rhombohedral KLuSe₂ in R-3m / derived from a calculation of effective masses (r²SCAN on HSE06's structure, without spin-orbit coupling) / average effective mass m* of the heavier carrier relative to that of the lighter carrier, calculated with r²SCAN 1.32
double perovskite Ba₂CdWO₆ in Fm-3m / derived from a calculation of effective masses (r²SCAN on HSE06's structure, without spin-orbit coupling) / average effective mass m* of the heavier carrier relative to that of the lighter carrier, calculated with r²SCAN 2.23
cubic Ba₂HgWO₆ in Fm-3m / derived from a calculation of effective masses (r²SCAN on HSE06's structure, without spin-orbit coupling) / average effective mass m* of the heavier carrier relative to that of the lighter carrier, calculated with r²SCAN 1.74